DFT results

compound, symmetry, theory, polycrystalline shear wave velocity [km s⁻¹], Debye temperature ΘD from the average sound velocity [K]
Au₄Ni₃, I4/mmm, PBEsol, 1.531, 213.5